Simulation summary

## Nb3VO10 in Pm
PET-OMAD-S+D3(BJ) (machine-learned potential) results
remark: doubtful: the cell and its end members may not have kept one structure
mixing enthalpy with respect to Pmmn V2O5 and Pmmn Nb2O5: 12.07 meV atom⁻¹

## NbV3O10 in Pm
HSE06+D3 results
remark: doubtful: the cell and its end members may not have kept one structure
mixing enthalpy with respect to Pmmn V2O5 and Pmmn Nb2O5: 18.84 meV atom⁻¹

## NbVO5 in Pmn2_1
r2SCAN+D3(BJ) results
remark: doubtful: the cell and its end members may not have kept one structure
mixing enthalpy with respect to Pmmn V2O5 and Pmmn Nb2O5: 22.30 meV atom⁻¹